r2SCAN+rVV10 gives Sn2SeTe [Cm] ([100] axis strained by +1%, remaining dimensions unchanged) a CBM effective mass of 0.19 m0. GGA-PBEsol gives Hg2Mg2SeTe3 [P3m1] an average volume per atom of 33 Å3/atom. QSGW predicts that GaAl3P4 [Pmm2] (+1.5% biaxial strain in the (100) plane) has a calculated E_g^dir of 2.381 eV. LDA gives Ga2SbAs [Imm2] (remark: doubtful: a label or description may not fit the structure that was computed) a calculated bandgap of 0.0 eV. Experiment gives GaAs0.5Sb0.5 (alloy, F-43m) a band gap of 0.81 eV. LDA gives HfMnGaC [P-6m2] (spins ferromagnetic) a density of states within about 0.2 eV of the Fermi energy of 0.631 states/eV per atom, a spin polarisation near the Fermi level of -26.72 % and a maximum local spin moment of 0.963 Bohr magnetons. vdW-DF2 predicts that PbMn2Cl6 [P-31m] (+2% uniaxial strain along [0001]) has a maximum local spin moment of 4.392 Bohr magnetons, a magnetocrystalline anisotropy energy (positive for an easy axis) of -0.047 meV/atom, a MAE per unit volume (positive for easy-axis anisotropy) of -0.305 MJ/m³ and an orbital magnetic moment of the most magnetic element of 0.006 Bohr magnetons. PET-MAD-S 1.6 (machine-learned potential) gives W3N [P6322] (12 GPa) an average volume per atom of 13 Å3/atom. GGA-PBEsol predicts that HfZrCo2Cu2Zn2 [P-4m2] has a density of 9.726 g/cm3, an average distance from each atom to its closest neighbor of 2.611 Å, an a of 4.268 Å, a unit-cell edge length c of 6.050 Å and a ⟨d_NN⟩ (Cu site, 8-fold coordination) of 2.616 Å. r²SCAN predicts that GaAl3P2As2 [Amm2] (under biaxial strain of -2.4% in the (010) plane) has an average volume per atom of 21 Å3/atom. GGA-PBEsol predicts that Cs2CdGeO4 [I-4] has a single-crystal elastic constant C33 of 50.62 GPa, a single-crystal elastic constant C44 of 22.49 GPa, a Hill-averaged Poisson ratio of 0.353, a polycrystalline longitudinal sound velocity of 3.720 km s⁻¹, a transverse elastic wave velocity in the polycrystal of 1.773 km s⁻¹ and an elastic-constant Debye temperature T_D of 221.7 K. GAM predicts that TiMo3S2Se4Te2 [P3m1] (remark: doubtful: it includes the strain energy of another functional's geometry) has an enthalpy of formation of -0.3 eV/atom. r²SCAN predicts that GaAl2P3 [Cc] ([100] axis strained by +2%, remaining dimensions unchanged) has a CBM effective mass of 0.35 m0. rev-vdW-DF2 gives W3CrO12 [Cm] (10 GPa) a calculated bandgap of 1.1 eV. HSE predicts that K4Cd4As2BiSb [I4mm] (under biaxial strain of -3.6% in the (110) plane) has an a of 6.619 Å, a unit-cell edge length c of 15.85 Å, a density of 5.204 g/cm3, an average distance from each atom to its closest neighbor of 3.034 Å, a minimum distance from K to its nearest neighbors of 3.417 Å and a longest K–neighbour distance in the first coordination sphere of 3.783 Å. HSE gives α-Zn3P2 (under biaxial strain of -1% in the (001) plane) an a of 8.008 Å, a unit-cell edge length c of 11.51 Å, a density of 4.644 g/cm3, an average distance from each atom to its closest neighbor of 2.357 Å, a minimum distance from P to its nearest neighbors of 2.325 Å and a longest P–neighbour distance in the first coordination sphere of 2.587 Å. When unstrained Zn3P2 (tetragonal D5_9 type, P42/nmc) is measured, the density is 4.55 g/cm³. When unstrained Zn3P2 (tetragonal, P42/nmc) is measured, a = 8.1, c = 11.45 Å. HSE06+D3 predicts that CuC2N3 [Cmcm] (uniaxially strained by +1% along [001]) has a calculated bandgap of 3.9 eV.